Simulation summary

H-saturated Si(111) (one H per top Si) after 7.8 nm⁻² of exchange, Br replacing H, one impact of a neutral 25 eV Ar atom, incident along the surface normal, aim point 0.1 Å from the topmost Si, trajectory 0.10 Å from Br (2.2 Å above the top) and 0.10 Å from a top Si, T = 0 K; r2SCAN (remark: not checked against measurements; one trajectory, not a mean); lasting change in total energy on going from the undisturbed target and free incident particle to the relaxed target plus any departed particles at rest 7.11 eV
reconstructed a-SiO₂ surface with F, one impact of a neutral 25 eV Ar atom, 0° incidence (along the normal), aimed 0.1 Å from the top Si atom, passing an F 0.8 Å above the top at 0.89 Å and an Si 0.4 Å below the top at 0.10 Å, slab temperature 0 K, at the time the force on the projectile peaks; PBEsol on r2SCAN geometries (remark: not checked against measurements; one trajectory, not a mean; a learned potential made the glass); system potential energy measured from that of the unperturbed target and the free projectile 6.65 eV
AlN(0001), with three F for every four top Al atoms, C atom (bonded to 3 H and In; C-In 2.11 Å) of intact adsorbed InMe3, coverage 1.00 per nm²; r2SCAN ΔSCF on r2SCAN+rVV10 geometries (remark: not checked against measurements; the slab has an unscreened polarization field; partly dissociated, with a bond stretched by over 18%; at best metastable, as a reacted form is lower; a bond of the surface opens); C 1s BE shift relative to C coordinated to 3 H and one In in trimethylindium (TMI) vapor 1.30 eV; initial-state C 1s binding energy shift vs. C bonded to 3 H and In in gas-phase InMe3 2.26 eV; final-state (screening) part of the C 1s shift relative to C bonded to 3 H and In in gaseous InMe3 -0.96 eV
hydroxylated α-Al₂O₃(0001) slab carrying 15.3 bridging OH groups per square nanometer of surface, O atom (in C4H10AlO4; bonded to C and Al; accepting 2 H bonds from O) of the adsorbed product of the step O-AlMe(OiPr)* + O3 → O-AlMe(OCMe2-OOOH)* (earlier: AlMe2(OiPr) monomer binds at O-H and loses Me as CH4), adsorption density 0.73 nm⁻²; PBEsol ΔSCF on r2SCAN+rVV10 geometries (remark: its lab check passed, but had no case like this; the product may have lower forms); O 1s binding energy (referenced to the vacuum level of the adsorbate-free surface, calibrated to one measured line) 535.43 eV; binding energy offset of the oxygen 1s photoemission peak from the substrate's own peak 1.09 eV
dissociative ionization of gaseous C₂F₅CH=CH₂ to CH₂CHCF₂CF₂⁺ + F + 2e⁻ by electron impact, parent molecule: 3,3,4,4,4-pentafluoro-1-butene; CCSD(T)//ωB97X-D3(BJ); thermochemical threshold at 0 K 13.77 eV
a-In–Ga–Zn–O with cation ratio In:Ga:Zn = 3:2:1, In atom (neighbours O at 2.14, 2.15, 2.16, 2.20, 2.45 and 2.51 Å; nearest metal In at 3.17 Å; 2.19 Å from the defect) at an O vacancy (charge +2; the missing O was bonded to 2 In, 1 Ga and 1 Zn; nearest metals Ga at 2.0 Å, In at 2.1 Å, Zn at 2.2 Å, In at 2.2 Å and In at 3.4 Å); LAK on r2SCAN geometries (remark: such values missed their lab check, which had only other elements; a learned potential made the glass); ¹¹⁵In quadrupolar coupling constant C_Q -182 MHz; EFG asymmetry parameter η 0.82
Pb2ZrTiO6 in R3m, Bi on Ti's site; HSE06 (remark: this method missed its lab check); highest stable charge state 1 e; lowest stable charge state -1 e
homogeneous gas-phase protolytic reaction between WCl₅ and CH₃CH₂OH producing W(CH₃CH₂O)Cl₄ and HCl; ωB97M-V//ωB97X-D3(BJ); Eckart-barrier tunneling enhancement factor at the highest saddle point at 100 °C 1; Eckart-barrier tunneling enhancement factor at the highest saddle point at 200 °C 1; Eckart-barrier tunneling enhancement factor at the highest saddle point at 300 °C 1; Eckart-barrier tunneling enhancement factor at the highest saddle point at 400 °C 1
bare Ni(111), ordered monolayer of the alkyne C8H6 (R-C≡CH → RCC* + ½ H2, R = phenyl), 3.21 molecules per nm², 1 per cell; rev-vdW-DF2 (remark: this kind of calculation missed its lab check); d_SAM (top uncoated-surface atom to top adsorbate atom, excl. H) 4.9 Å
one Nb atom on freestanding single-layer graphene hosting a DV(555-777) defect, at its adsorption site; r2SCAN+rVV10 (remark: this method missed its lab check); magnitude of z relative to the sheet midplane 1.53 Å
Si transport along the coincidence interface of Rh(111) with TaN(0001) of WC type, Ta-terminated, 16:13 supercell match, relative rotation 13.9°, with the strain (1.5% and 1.5%) applied to TaN; PBEsol (remark: the same calculation in r2SCAN missed its lab check; an idealized interface; may depend on the cell's width; metastable, as the host can rebuild around the defect); solute segregation energy from the preferred site in bulk rhodium (negative for binding) -0.03 eV
a-InGaZnO₄ obtained at a quenching rate of 3 K ps⁻¹, O atom (neighbours Ga at 1.89 Å (which has 5 O), Zn at 2.05 Å (4 O), Zn at 2.10 Å (5 O), In at 2.19 Å (4 O)), melt-quench model no. 7, without defects, 1 eV smearing, energy calibration from the experimental ZnO peak position; LAK with a full core hole on r2SCAN geometries (remark: such values missed their lab check; a learned potential made the glass); O K-edge absorption threshold (taken at a cross-section of 0.25 Mb) 531.59 eV; intensity-weighted mean energy of the O K-edge absorption (528–548 eV) 538.50 eV; O K-edge XAS peak position (1st of 2 peaks) 534.8 eV; energy of the 2nd of 2 maxima in the oxygen K-edge X-ray absorption spectrum 542.7 eV
reaction Co(tmeda)Cl2* + Si* → Co(tmeda)Cl* + SiCl* on Si-terminated CoSi2(111), tmeda: tetramethylethylenediamine; harmonic transition-state theory on r2SCAN+rVV10//rev-vdW-DF2 (remark: the same calculation in rev-vdW-DF2 missed its lab check on barriers; the barrier may be too low, as DFT didn't follow the whole path); log10 of the site-normalized backward rate constant in s⁻¹ at unit coverages, 300 °C 3.6
reaction Hf(N(CH3)2)CpN* + H* → HfCpN* + HN(CH3)2* on Hf/N-terminated HfN(100); rev-vdW-DF2 (remark: the saddle is only one stage's, and another may be higher; DFT didn't follow the whole path); dTS(Hf-N), breaking bond 3.12 Å; dTS(N-H), forming bond 1.03 Å; abs(ν_imag) at the TS, rigid slab 68 cm⁻¹; transition-state net Bader charge of the adsorbate -0.67 e; ΔE_ZPE‡ for the forward reaction 0.14 eV
hexagonal La2O3 in P-3m1, Al on La's site next to N on O's site, charge +2, at a 4-fold site of O, C1 symmetry, local vibrational mode: the highest of 5, mainly a stretch of O-N; RPBE at r2SCAN's lattice (remark: its lab check passed, but had no case like this); harmonic frequency 1005 cm⁻¹
amorphous indium-zinc oxide (2:1 In:Zn), O atom (neighbours Zn at 1.98 Å (which has 4 O), In at 2.11 Å (5 O), In at 2.16 Å (5 O), In at 2.22 Å (5 O)), melt-quench model no. 4, without defects, 1 eV smearing, energy calibration from the experimental ZnO peak position; r2SCAN with half a core hole (remark: such values missed their lab check; a learned potential made the glass); O K-edge absorption threshold (taken at a cross-section of 0.25 Mb) 531.89 eV; intensity-weighted mean energy of the O K-edge absorption (528–548 eV) 538.42 eV; O K-edge XAS peak position (1st of 2 peaks) 533.5 eV; energy of the 2nd of 2 maxima in the oxygen K-edge X-ray absorption spectrum 538.3 eV
gas-phase formation of Ru(CH₃)₃Cl and Al(CH₃)₂Cl from Ru(CH₃)₂Cl₂ and Al(CH₃)₃ via ligand exchange; transition-state theory with Eckart tunneling on PW6B95-D3(BJ)//ωB97X-D3(BJ) (remark: not checked against measurements; in ωB97M-V at 300 °C it's limited by collisions, so only an upper bound; needs a change of spin, so may be far slower; overstated, as the saddle lies below the reactants); log₁₀ k∞ at 100 °C (triplet PES, k∞ in cm³ molec⁻¹ s⁻¹) -9.5; log₁₀ k∞ at 200 °C (triplet PES, k∞ in cm³ molec⁻¹ s⁻¹) -9.5; log₁₀ k∞ at 300 °C (triplet PES, k∞ in cm³ molec⁻¹ s⁻¹) -9.5; log₁₀ k∞ at 400 °C (triplet PES, k∞ in cm³ molec⁻¹ s⁻¹) -9.8
rutile GeO₂, iridium incorporated on the germanium sublattice, charge 0, spin 1/2, about D2h symmetry, nucleus: Ir with 6 O at 1.94 to 1.97 Å, part of the defect and with the most spin; HSE06 (remark: transition-metal guests' couplings missed their lab check; much of the isotropic part may be the PAW potential's error; the PAW potential made test molecules' isotropic parts too large; the orbital term is left out, and may be large; the isotropic part lacks core polarization; in a test radical the isotropic part was over 25% off the all-electron value); Fermi contact hyperfine coupling of ¹⁹³Ir -75.1 MHz
amorphous indium-gallium oxide (1:1 In:Ga), In atom (bonded to 5 O; to 6 O without the defect; 4.00 Å from the defect) at an O vacancy (charge +2; the missing O was bonded to 2 In and 2 Ga; nearest metals Ga at 2.0 Å, Ga at 2.1 Å, In at 2.4 Å, In at 2.5 Å and Ga at 3.2 Å); LAK on r2SCAN geometries (remark: such values missed their lab check, which had only other elements; a learned potential made the glass); ¹¹⁵In quadrupolar coupling constant C_Q -293 MHz
gaseous Pd(OH)(Me-amd), name: (N,N'-dimethylacetamidinato)(hydroxo)palladium; G0W0@ωB97X-D3(BJ)//ωB97X-D3(BJ) (remark: not checked against measurements); binding energy of the occupied level numbered 1 from the HOMO, degenerate sets counted once 8.1 eV; binding energy of the occupied level numbered 2 from the HOMO, degenerate sets counted once 8.4 eV; binding energy of the occupied level numbered 3 from the HOMO, degenerate sets counted once 9.0 eV; binding energy of the occupied level numbered 4 from the HOMO, degenerate sets counted once 10.0 eV; binding energy of the occupied level numbered 5 from the HOMO, degenerate sets counted once 10.4 eV; binding energy of the occupied level numbered 6 from the HOMO, degenerate sets counted once 11.1 eV
Ru(0001) (clean), band of the C-C stretch of CH3 bonded to C (2 modes per cell) at the reacting site after the step ZnEt* → Zn* + Et* (earlier: ZnEt2 dissociates at its bond to Et), 1.0 nm² supercell; PBEsol (remark: not checked against measurements; the product may have lower forms); surface-normal component of the infrared intensity per cell 0.3 km/mol
a-In–Ga–Zn–O with cation ratio In:Ga:Zn = 2:3:1, Ga atom (bonded to 5 O; 3.55 Å from the defect) at an O vacancy (charge +2; the missing O was bonded to 1 In and 2 Ga; nearest metals Ga at 2.4 Å, In at 2.5 Å, Ga at 3.4 Å, In at 3.4 Å and Ga at 3.4 Å); r2SCAN (remark: not checked against measurements; a learned potential made the glass; includes a lasting rearrangement of the glass; without the cell's charged background, about 0.2 eV higher per unit of positive charge; with the core hole its sign may differ); initial-state Ga 1s core-level binding energy shift relative to the Ga average in the defect-free film -0.01 eV; Ga 1s binding energy shift without final-state effects, relative to the same atom in the absence of the defect 0.16 eV
cubic OsAl in Pm-3m, rhenium diffusion by exchange with a vacancy, initial Re substitution on the Os sublattice with an Os vacancy, most stable pair places Re on an Al site, chemical-potential bounds set by the pure elements or zero vacancy formation energy, no other compounds considered; RPBE on r2SCAN geometries (remark: the same calculation in r2SCAN missed its lab check; an upper bound; diffusion in real samples may be far faster); Q with thermal equilibrium vacancies (Os-rich limit) 3.89 eV; Q with thermal equilibrium vacancies (Al-rich limit) 3.16 eV
SiH₄* + Cl* → SiH₃* + HCl* at the Si-terminated (110) facet of Mo₃Si with 8.9 Cl per nm² already preadsorbed, 1.35 nm² surface supercell; rev-vdW-DF2 (remark: this method missed its lab check on clean surfaces' barriers; the layer rearranges into a higher form than its reference, and a lower one may exist); Ea relative to separately adsorbed reactants 2.03 eV; Ea of the reverse step, with the products adsorbed apart as the reference 1.58 eV